Computed values

Calculations on LiCuAl2Se4 [I-4, no. 82] with vdW-DF2 (remark: without LO-TO splitting) yield a highest optical phonon frequency at Γ of 350 cm^-1.